Compound, Case, Theory, Conduction band minimum below the vacuum level [eV]
3R-AgScO2(01-15) slab, "outermost layer a half layer of Ag, subsurface O, from the bulk band edges", DFT-r2SCAN, 2.52